According to r²SCAN+rVV10, Li2HfI6 [R-3] has an electrons per atom (filled shells, Hf 5d) of 2.6, an electrons per atom (filled shells, I 5p) of 5.4 and a band centre from the valence band top (filled shells, I 5p) of -1.64 eV. At the r²SCAN+rVV10 level, La4GeAsS2 [P2/m, No. 10] shows a band centre from the Fermi level (filled shells, Ge 4p) of -1.24 eV, an electrons per atom (filled shells, As 4s) of 1.5, a band centre from the Fermi level (filled shells, As 4s) of -10.34 eV, an electrons per atom (filled shells, As 4p) of 3.7, a band centre from the Fermi level (filled shells, As 4p) of -2.38 eV and an electrons per atom (filled shells, S 3p) of 4.6. At the r2SCAN level, Fe4Zn [Fmmm, No. 69] shows a permittivity at 633 nm (ε1) of -5.6 and a permittivity at 633 nm (ε2) of 17. According to r2SCAN, Cu2AsSe2S [Cmc2_1, No. 36] has a states at the Fermi level per eV per atom of its element (Cu 3d) of 0.56, a states at the Fermi level per eV per atom of its element (As 4s) of 0.075, a states at the Fermi level per eV per atom of its element (As 4p) of 0.13, a states at the Fermi level per eV per atom of its element (Se 4p) of 0.66 and a states at the Fermi level per eV per atom of its element (S 3p) of 0.60. According to r²SCAN shifted to the HSE06 gap, Fr2Li2SiO4 [P-1, No. 2] has a refractive index at 589 nm (at 50° from b) of 1.74, a refractive index at 589 nm (at 20° from a) of 1.76 and a refractive index at 589 nm (at 41° from b) of 1.77. According to r2SCAN, InTiS2 [C2/m] has a band centre from the Fermi level (filled shells, S 3p) of -3.91 eV. According to r2SCAN, Zr2Rh2Sn [P4/mbm, No. 127] (remark: metallic, and in good metals electrons carry most of the heat) has a bulk over shear modulus of 3.06, a longitudinal sound speed of 5.01 km/s, a transverse sound speed of 2.39 km/s, a mean sound speed of 2.69 km/s, a Debye temperature of 302 K and a minimum lattice thermal conductivity of 0.77 W/(m K). According to r²SCAN+U, MnCmGe2O7 [Cmme] has a nearest neighbours (Ge–O) of 1.73 Å, a nearest neighbours (Mn–O) of 1.92 Å and a nearest neighbours (Cm–O) of 2.42 Å. According to r²SCAN+rVV10, RbAgZn2Cl6 [C2/c, No. 15] has an electron mass (at 30° from [101]) of 0.39 m_e, an electron mass (at 9° from [10−1]) of 0.47 m_e and an electron mass (along b) of 0.52 m_e. According to r2SCAN, HoB6 [Pm-3m, No. 221] has a bulk modulus of 182 GPa. According to r²SCAN shifted to the HSE06 gap, NaLi2PdF8 [P2/m, No. 10] has a refractive index at long wavelengths of 1.61, an electronic permittivity of 2.59, a refractive index at 589 nm of 1.64, a birefringence at long wavelengths of 0.144, a birefringence at 589 nm of 0.166 and a Abbe number of 26. According to r2SCAN, MgRuO4 [P2/c] has a volume of 10.7 Å³ per atom. According to r2SCAN, Y2Pd4InAl [P-3m1, No. 164] has an elastic constant (C11) of 168 GPa, an elastic constant (C12) of 99.4 GPa, an elastic constant (C13) of 81.7 GPa, an elastic constant (C33) of 146 GPa, an elastic constant (C44) of 36.2 GPa and an elastic constant (C14) of 5.3 GPa. At the r2SCAN level, LaRuC2 [Cmcm, No. 63] (remark: metallic, and in good metals electrons carry most of the heat) shows a bulk over shear modulus of 1.96, a longitudinal sound speed of 5.91 km/s, a transverse sound speed of 3.26 km/s, a mean sound speed of 3.63 km/s, a Debye temperature of 445 K and a minimum lattice thermal conductivity of 1.2 W/(m K). At the r2SCAN level, Ca4MgCu [F-43m, No. 216] shows a formation energy of -0.06 eV per atom. According to r²SCAN+rVV10, KIBr4 [I4/mcm, No. 140] has a hole mass (in the ab plane) of 13 m_e and a hole mass (along c) of 5.0 m_e.